Calculated properties

DFT (PBEsol) gives the (100) surface of YPdBC (P4/nmm) (9.3 Å film) a density of states within about 0.2 eV of the Fermi level of 0.233 states/eV per atom. DFT-LDA predicts that the NbPd<sub>2</sub>Al<sub>3</sub> (101) surface (P4/mmm, #123) (11.3 Å film) (remark: doubtful) has a density of states within about 0.2 eV of the Fermi level of 0.468 states/eV per atom.